1. Y,Si-codoped polar orthorhombic (Pca2_1) HfO2 with Y on 6.25% and Si on 3.12% of the cation sites and compensating vacancies on 1.56% of the O sites, 0 GPa, Hf29Y2SiO63 quasirandom supercell, single configuration: r²SCAN+rVV10 (remark: not checked against measurements) mean optical permittivity 4.61
2. Hf0.5Zr0.5O2 in the tetragonal P42/nmc structure with Sm replacing 12.5% of the cations, charge-balanced by vacancies on 3.12% of the O sites, 0 GPa, Hf14Zr14Sm4O62 quasirandom supercell, single configuration: PBEsol (remark: not checked against measurements; the tetragonal cell is distorted, and is tetragonal only on average; nearer to cubic than to tetragonal) mean optical permittivity 5.26
3. tetragonal (P42/nmc) ZrO2 with Zn on 3.12% of the cation sites and compensating vacancies on 1.56% of the O sites, clamped to the polar phase's (111) plane at +2% biaxial strain, in its own lowest orientation, one quasi-random Zr31ZnO63 cell: r²SCAN+rVV10 (remark: not checked against measurements; the tetragonal cell is distorted, and is tetragonal only on average) mean optical permittivity 4.99
4. ZrO2 in the tetragonal P42/nmc structure with Sc replacing 6.25% of the cations, charge-balanced by vacancies on 1.56% of the O sites, film constrained in plane to the (001) net of the polar phase, biaxially strained by +1%, own lowest-energy orientation, alloy modeled by one Zr30Sc2O63 SQS: PBEsol (remark: not checked against measurements) mean optical permittivity 5.47
5. t-phase ZrO2 (space group P42/nmc), epitaxially strained to the (111) plane of the polar phase at -3% biaxial strain, in its own lowest-energy orientation: r²SCAN+rVV10 (remark: not checked against measurements; the tetragonal cell is distorted, and is tetragonal only on average) mean optical permittivity 4.88
6. Ti-substituted Hf0.5Zr0.5O2 (monoclinic, P21/c) with a Ti cation fraction of 9.38%, 0 GPa, Zr15Hf14Ti3O64 quasirandom supercell, single configuration: r2SCAN (remark: not checked against measurements) mean optical permittivity 4.87
7. tetragonal (P42/nmc) HfO2:V,N with V at a cation-site fraction of 6.25% and N at an anion-site fraction of 3.12%, 0 GPa, Hf30V2O62N2 quasirandom supercell, single configuration: LDA (remark: not checked against measurements; the tetragonal cell is distorted, and is tetragonal only on average) mean optical permittivity 5.45
8. o-HfO2 (Pca21) with 12.5 cation % Al filled layer by layer into adjacent cation planes stacked along [001] and compensating vacancies at 3.12% of the O positions, σ = 0, Hf28Al4O62 supercell: LDA (remark: not checked against measurements) mean optical permittivity 4.91